| compound | system | functional | remark | Gibbs free energy increase at 25 °C between the two points that define the ωB97M-V barrier [kJ mol⁻¹] |
|---|---|---|---|---|
| hydrolytic Si–Si scission of Si(OH)$_{3}$-Si(SiH$_{3}$)$_{2}$GeH$_{3}$, a cluster model for SiGe, in water | 3 further explicit waters, in pure water, associative path | B3LYP-D4/C-PCM | this method missed its lab check | 75.4 |
| hydrolytic Si–O bond scission of Si(OH)$_{2}$F-OH by H$_{3}$O⁺ in aqueous acid | 3 further explicit waters, etchant at 1 mol/L, associative path | B3LYP-D4/C-PCM | this method missed its lab check; probably too high, as the hydronium must stay beside the bond | 61.6 |
| oxidation by aqueous H$_{2}$O$_{2}$ plus F⁻ anion of the Si-Si back bond of Si(OH)$_{2}$-Si on an edge of an H-capped Si10 cluster ((100) model) | 3 further explicit waters, etchant at 1 mol/L, its parts already together, multistep oxidation | B3LYP-D4/C-PCM | this method missed its lab check | 67.4 |
| Si(OSiH$_{3}$)F$_{2}$–OSiH$_{3}$ + H$_{3}$O⁺(aq) (Si–O acid hydrolysis, SiO$_{2}$ cluster model) | 1 further explicit water, etchant at 1 mol/L, associative path | B3LYP-D4/C-PCM | this method missed its lab check; with so few waters the barrier may be far off | 114.8 |
| NH$_{3}$-assisted Ti-O hydrolysis step in aqueous etching of TiO$_{2}$ (modeled by the Ti(OH)$_{3}$-OTi(OH)$_{3}$ cluster) | 3 further explicit waters, etchant at 1 mol/L, hydrolysis | B3LYP-D4/C-PCM | this method missed its lab check; B3LYP-D4 and ωB97M-V disagree, so the saddle may be misplaced; the metal has fewer neighbors than in many solids, so may react far more easily than its film; the metal may hold too few waters; ωB97M-V's barriers on metals are below measured ones; forms with a further bridge, which can be much lower, were left out | 62.0 |
| the aqueous cleavage of the Ge-O bond of GeH(SiH3)2-OH (a cluster model of SiGe) by F⁻ | 3 further explicit waters, etchant at 1 mol/L, associative path | B3LYP-D4/C-PCM | this method missed its lab check; rough, as its top isn't a saddle | 87.3 |
| Si–H bond-breaking reaction of SiH(SiH$_{3}$)$_{2}$–H, a cluster model for Si, with F⁻(aq) | 6 further explicit waters, etchant at 1 mol/L, associative path | B3LYP-D4/C-PCM | this method missed its lab check | 118.8 |
| the aqueous cleavage of the Si-N bond of Si(OH)2-NH in the ring Si(OH)2NH(SiH2NH) (a cluster model of silicon nitride) by HF | 3 further explicit waters, etchant at 1 mol/L, direct path with no adduct | B3LYP-D4/C-PCM | this method missed its lab check; ωB97M-V's Si-N barriers are far below those from measured etch rates | 26.1 |
| Si–H bond cleavage in the silicon cluster model Si(SiH$_{3}$)$_{3}$-H by OH⁻ in aqueous solution | 1 further explicit water, etchant at 1 mol/L, associative path | B3LYP-D4/C-PCM | this method missed its lab check; with so few waters the barrier may be far off | 69.2 |
| NH$_{3}$-assisted reaction of H2O with Si(SiH$_{3}$)(OH)$_{2}$-H (Si cluster model) that breaks the Si–H bond in aqueous solution | 3 further explicit waters, etchant at 1 mol/L, associative path | B3LYP-D4/C-PCM | this method missed its lab check | 72.8 |
| the aqueous cleavage of the Si-O bond of Si(OSiH3)(OH)2-OSiH3 (a cluster model of SiO2) by OH⁻ | 6 further explicit waters, etchant at 1 mol/L, associative path | B3LYP-D4/C-PCM | this method missed its lab check | 78.9 |
| Si–H bond-breaking reaction of Si(SiH$_{3}$)$_{3}$–H, a cluster model for Si, with F⁻(aq) | 4 further explicit waters, etchant at 1 mol/L, associative path | B3LYP-D4/C-PCM | this method missed its lab check | 132.1 |
| the aqueous cleavage of the Nb-O bond of NbO(OH)2-ONbO(OH)2 (a cluster model of Nb2O5) by H2O2 (keeping its O-O bond) | 3 further explicit waters, etchant at 1 mol/L, a path on which the metal first binds the new group | B3LYP-D4/C-PCM | this method missed its lab check; another path, with a much lower barrier, may be taken instead; rough, as its top isn't a saddle; the metal has fewer neighbors than in many solids, so may react far more easily than its film; the metal may hold too few waters; ωB97M-V's barriers on metals are below measured ones; forms with a further bridge, which can be much lower, were left out | 32.8 |
| the aqueous cleavage of the Si-O bond of SiF3-OSi(OH)3 (a cluster model of SiO2) by water | 2 further explicit waters, in pure water, associative path | B3LYP-D4/C-PCM | this method missed its lab check | 32.8 |
| aqueous cleavage of the Si-N bond of Si(OPO(OH)2)(OH)2-NHSiH3 (a cluster model of nitride in phosphoric acid) by F⁻ with NH4⁺ | 3 further explicit waters, etchant at 1 mol/L, its parts already together, associative path | B3LYP-D4/C-PCM | this method missed its lab check; a deeper minimum may come first, from which it would be higher; ωB97M-V's Si-N barriers are far below those from measured etch rates | 41.6 |
| the aqueous cleavage of the Zr-O bond of Zr(OH)3-OZr(OH)3 (a cluster model of ZrO2) by HF2⁻ | 6 further explicit waters, etchant at 1 mol/L, a path on which the metal first binds the new group | B3LYP-D4/C-PCM | this method missed its lab check; the metal has fewer neighbors than in many solids, so may react far more easily than its film; the metal may hold too few waters; ωB97M-V's barriers on metals are below measured ones; forms with a further bridge, which can be much lower, were left out | 58.2 |
| the aqueous oxidation of the Ge-Si bond of Ge(OH)3-SiH3 (a cluster model of SiGe) by peracetic acid with HF | 3 further explicit waters, etchant at 1 mol/L, its parts already together, multistep oxidation | B3LYP-D4/C-PCM | this method missed its lab check; ωB97M-V's barriers for Ge and SiGe are far above those from measured etch rates | 49.8 |
| H$_{3}$PO$_{4}$-assisted hydrolysis of the Si–O bond in Si(CH$_{3}$)$_{3}$-OH (a low-k organosilicate cluster model) in aqueous solution | 3 further explicit waters, etchant at 1 mol/L, associative path | B3LYP-D4/C-PCM | this method missed its lab check | 79.9 |
| cleavage of the Si–N bond of the silicon nitride cluster model SiF$_{3}$-NHSiH$_{3}$ by HF in aqueous solution | 2 further explicit waters, etchant at 1 mol/L, associative path | B3LYP-D4/C-PCM | this method missed its lab check; rough, as its top isn't a saddle; ωB97M-V's Si-N barriers are far below those from measured etch rates | 46.6 |
| hydrolytic Si–Si scission of Si(OH)$_{3}$-Si(SiH$_{3}$)(GeH$_{3}$)$_{2}$, a cluster model for SiGe, in water | 3 further explicit waters, in pure water, associative path | B3LYP-D4/C-PCM | this method missed its lab check | 96.1 |